{"formula": "p(2×2) asymmetric-dimer reconstruction of clean Si(100)", "case": "surface Si atom (bonded to 3 Si, and to O of the adsorbate; 0.4 Å below the adsorbate-free surface's top heavy atom) beside reacted W(CO)6 (split into C5O5W (on Si) and CO (on Si)), coverage 0.85 per nm²", "xc": "r²SCAN+rVV10", "remark": "other products may be lower", "smallest bonded Si–Si distance [angstrom]": 2.36, "max. Si-Si bond distance [angstrom]": 2.42, "bond length between surface Si and adsorbate O [angstrom]": 1.90}